First-principles data

We ran HISS on the ordered In0.5Ga0.25Al0.25Te(100) surface [I-42m, tetragonal] (12.4-Å-thick slab) and found that its electron affinity is 4.95 eV.
We ran HSEsol on the La2ScTiO6(010) surface [P2_1/c, monoclinic] (5.7-Å-thick slab) (remark: doubtful: this k-mesh is coarse for a metal) and found that its electron affinity is 1.75 eV.
When the BaIn2Te4(101) surface [P4/nbm, tetragonal] (10.9-Å-thick slab) is calculated with HSE, the electron affinity is 3.87 eV.
When a (100) thin film of AgBS2 (thickness ≈ 13 Å, indices referred to the ordered cell) is calculated with HISS, the electron affinity is 3.99 eV.
When the Na3Ca2BiO6(001) surface [Fddd, orthorhombic] (14.9-Å-thick slab) is calculated with GGA-PBEsol, the electron affinity is 2.66 eV.
We ran HSEsol on the YMoN3(100) surface [Ama2, orthorhombic] (11.2-Å-thick slab) and found that its electron affinity is 2.69 eV.
We ran HSE on the Sn3Se4(110) surface [C2/m, monoclinic] (11.5-Å-thick slab) and found that its electron affinity is 4.90 eV.
We ran TPSS on the (100) surface of BaMgY2O5 [Immm] (7.5 Å film) and found that its electron affinity is 1.33 eV.
When the (100) surface of MgZnSe2 [Pna21] (10.6 Å film) is calculated with r²SCAN, the electron affinity is 3.41 eV.
When the AlNbCN(11-20) surface [P3m1, trigonal] (6.4-Å-thick slab) is calculated with DFT-LDA, the electron affinity is 3.81 eV.
We ran GAM on the (11-20) surface of Li2TiN2 [P-3m1] (7.6 Å film) and found that its electron affinity is 2.68 eV.
We ran PBEsol+D3(BJ) on the (100) surface of CaO2 [Pna21] (14.0 Å film) and found that its electron affinity is 1.00 eV.
We ran r²SCAN on the (010) surface of RbAgHgSe2 [C2/m] (4.4 Å film) and found that its electron affinity is 2.77 eV.
We ran HISS on the ordered Sn0.2Ge0.8S0.4Se0.6(11-20) surface [R3m, rhombohedral] (7.8-Å-thick slab) (remark: doubtful: the cells may differ in a second way, such as a distortion that only some of them made, so their differences needn't come from the stated change) and found that its electron affinity is 3.86 eV.
We ran GGA-PBEsol on the TlPS3(110) surface [Immm, orthorhombic] (5.1-Å-thick slab) and found that its electron affinity is 3.89 eV.
We ran HSE on the KH2NiPO5(100) surface [Pmn2_1, orthorhombic] (8.3-Å-thick slab) and found that its electron affinity is 2.36 eV.
When the (100) surface of Pb3SeTe2 [P4/nmm] (11.3 Å film) is calculated with HSE, the electron affinity is 3.92 eV.
We ran r²SCAN on the MnHfF6(10-10) surface [R-3, rhombohedral] (6.7-Å-thick slab) and found that its electron affinity is 3.12 eV.
When the Sc3NO3(010) surface [P2_1/m, monoclinic] (6.3-Å-thick slab) is calculated with DFT-LDA, the electron affinity is 2.62 eV.
When the (010) surface of RbGeF2Cl [P21/m] (12.0 Å film) is calculated with SG4, the electron affinity is 2.14 eV.
We ran WC on the PbSnS2(010) surface [C2/m, monoclinic] (12.3-Å-thick slab) (remark: doubtful: the cells may differ in a second way, such as a distortion that only some of them made, so their differences needn't come from the stated change) and found that its electron affinity is 3.41 eV.
We ran BEEF-vdW on the fluorite-type mercury(II) fluoride(110) surface (3.9-Å-thick slab) and found that its electron affinity is 6.24 eV.
When the (100) surface of Ag5F4Br [I4/m] (3.9 Å film) is calculated with GGA-PBEsol, the electron affinity is 5.10 eV.
When a 2D sheet of H4Al2Si2O9 [P1, triclinic] (1L) is calculated with HSEsol (remark: doubtful), the electron affinity is 3.83 eV.
When a 2D sheet of 14H-lead diiodide (1L) is calculated with TASK, the electron affinity is 2.79 eV.
When the MgPb3S4(11-20) surface [R-3m, rhombohedral] (4.0-Å-thick slab) is calculated with GGA-PBEsol, the electron affinity is 2.80 eV.
We ran HISS on the RbBS3(001) surface [P2_1/c, monoclinic] (8.4-Å-thick slab) and found that its electron affinity is 1.79 eV.
When the ordered MgS0.5Se0.5(110) surface [I-42d, tetragonal] (12.3-Å-thick slab) is calculated with GGA-PBEsol, the electron affinity is 3.42 eV.
We ran HSE on the alpha-sodium monouranate(100) surface (8.5-Å-thick slab) and found that its electron affinity is 3.13 eV.
We ran r2SCAN+D3(BJ) on a 2D sheet of RhBr3 (rhodium tribromide) [C2/m, monoclinic] (1L) and found that its electron affinity is 4.62 eV.
When the CsYbS2(11-20) surface [R-3m, rhombohedral] (7.9-Å-thick slab) is calculated with HSE12s (remark: 4f levels left out), the electron affinity is 1.45 eV.
When the MoInO4(001) surface [P2_1/c, monoclinic] (7.3-Å-thick slab) is calculated with GGA-PBEsol, the electron affinity is 4.71 eV.